Calculated properties

[r2SCAN] trigonal CaRu2O6 (calcium ruthenium oxide) (P-31m): mean Bader basin volume (Ca) = 12.4 Å³, mean Bader basin volume (Ru) = 9.9 Å³, mean Bader basin volume (O) = 13.6 Å³
[r²SCAN+rVV10] monoclinic LiTl2PaSe4 (lithium thallium protactinium selenide) (P2/m): mean Bader basin volume (Li) = 4.1 Å³, mean Bader basin volume (Tl) = 30.0 Å³, mean Bader basin volume (Pa) = 20.2 Å³, mean Bader basin volume (Se) = 33.6 Å³
[r²SCAN+rVV10] α-Tl2Te2O5: mean Bader basin volume (Tl) = 28.6 Å³, mean Bader basin volume (Te) = 17.8 Å³, mean Bader basin volume (O) = 13.7 Å³
[r2SCAN] orthorhombic Fe-Rh compound Fe3Rh13 (Amm2): mean Bader basin volume (Fe) = 10.1 Å³, mean Bader basin volume (Rh) = 14.3 Å³
[r2SCAN] tetragonal Mn-Ni-Zn compound Mn2Ni9Zn (P4/mmm): mean Bader basin volume (Mn) = 10.0 Å³, mean Bader basin volume (Ni) = 11.4 Å³, mean Bader basin volume (Zn) = 10.4 Å³
[r2SCAN] Mg4Rh7Ge6 (Im-3m): mean Bader basin volume (Mg) = 5.7 Å³, mean Bader basin volume (Rh) = 19.3 Å³, mean Bader basin volume (Ge) = 17.5 Å³
[r2SCAN] bcc In: mean Bader basin volume (In) = 26.6 Å³
[r2SCAN] CaIr2As2 (P3221): mean Bader basin volume (Ca) = 14.4 Å³, mean Bader basin volume (Ir) = 23.4 Å³, mean Bader basin volume (As) = 19.2 Å³